orthorhombic CuCl2·2H2O (Pmna) / r²SCAN+U+rVV10 / copper 3d occupation number per atom: 9.2 / occupied Cu 3d band centre relative to the VBM: -3.32 eV / oxygen 2p occupation number per atom: 5.1 / occupied O 2p band centre relative to the VBM: -4.60 eV / hydrogen 1s occupation number per atom: 0.4 / occupied H 1s band centre relative to the VBM: -7.31 eV
tetragonal Li2GaAlTe4 (I-4) / r²SCAN+rVV10 / minimum Al–Te interatomic distance: 2.62 angstrom / minimum Ga–Te interatomic distance: 2.62 angstrom / minimum Li–Te interatomic distance: 2.74 angstrom
trigonal CaYPt2Ga2 (P-3m1) / r2SCAN / yttrium 4d occupation number per atom: 2.0 / band center ε_4d − EF of occupied Y states: -2.98 eV / platinum 5d occupation number per atom: 9.1 / band center ε_5d − EF of occupied Pt states: -3.37 eV / gallium 4s occupation number per atom: 1.3 / band center ε_4s − EF of occupied Ga states: -6.58 eV
monoclinic Ca2Mg3Au2Al (Cm) / r2SCAN / calculated band-gap energy: 0.00 eV
monoclinic Co3(P2O7)2 (P2_1/c) / r²SCAN+U / dE_g/dP: -8.3 meV/GPa / calculated band gap volume deformation potential: 0.55 eV / calculated hydrostatic deformation potential of the lowest direct gap (dE/d ln V): 0.54 eV / slope of ln(magnetic moment) vs. ln(volume): -0.02 / hydrostatic bulk modulus: 65.5 GPa
rhombohedral LaScAl4 (R-3m) / r2SCAN / reflectivity at 450 nm: 56 % / reflectivity at 550 nm: 60 % / reflectivity at 633 nm: 61 % / reflectivity at 650 nm: 61 %
PbZrBr6 (C2/m) / r²SCAN+rVV10 / electron effective mass along an axis tilted 4 degrees from [101]: 0.86 m_e / electron effective mass along an axis tilted 5 degrees from [10−1]: 4.9 m_e / me* along b: 8.1 m_e
Na5YMo4O16 (I41/a) / r2SCAN / dE_g/dP: -1.3 meV/GPa / calculated band gap volume deformation potential: 0.07 eV / calculated hydrostatic deformation potential of the lowest direct gap (dE/d ln V): 0.07 eV / hydrostatic bulk modulus: 56.1 GPa
hexagonal CaLaCo4Si2 (P-6m2) / r2SCAN / minimum Co–Si interatomic distance: 2.34 angstrom / minimum Ca–Co interatomic distance: 2.74 angstrom / minimum La–Co interatomic distance: 2.85 angstrom
orthorhombic Ti2GeSi (Amm2) / r2SCAN / imaginary dielectric function ε2 (interband only) at 3 eV: 12 / imaginary dielectric function ε2 (interband only) at 5 eV: 13
rhombohedral TlAg6F12 (R-3) / r2SCAN / elastic constant C11: 75.9 GPa / elastic constant C12: 52.8 GPa / elastic constant C13: 62.3 GPa / elastic constant C33: 91.1 GPa / elastic constant C44: 14.6 GPa / elastic constant C14: -0.4 GPa
cubic KRaGdWO6 (F-43m) / r2SCAN / tungsten 5d occupation number per atom: 3.1 / occupied W 5d band centre relative to the VBM: -3.87 eV / oxygen 2p occupation number per atom: 5.0 / occupied O 2p band centre relative to the VBM: -1.88 eV